PET-OMAD-S (machine-learned potential) gives a (101)-oriented Zr5Ga3 surface (I4/mcm, No. 140) (11.9-Å-thick slab) a surface energy σ of 1.69 J m⁻².

r²SCAN+D3(BJ)-ATM gives a (10-11)-oriented Ti2SnO6 surface (P-31m, No. 162) (12.4-Å-thick slab) a surface energy σ of 1.11 J m⁻².

HSE06 gives a (110)-oriented AuAsTe surface (P21/c, No. 14) (8.4-Å-thick slab) (remark: doubtful: it includes the strain energy of another functional's geometry) a surface energy σ of 0.37 J m⁻².

PBEsol gives a (110)-oriented LaYAgZn surface (F-43m, No. 216) (12.9-Å-thick slab) a surface energy σ of 0.97 J m⁻².